{"compound": "AuCs2Sb", "space_group": "Cmcm", "method": "PBEsol+D3(BJ)", "remark": "doubtful: it relaxed to a cell whose proportions differ from the given one's by over 8%", "frequency of the lowest Γ-point optical mode (negative values denote imaginary frequencies) [cm^-1]": 27.44}
{"compound": "Mo3Si8Ti", "space_group": "Pm", "method": "r2SCAN", "mean radius of the first coordination shell around the silicon site [Å]": 2.595}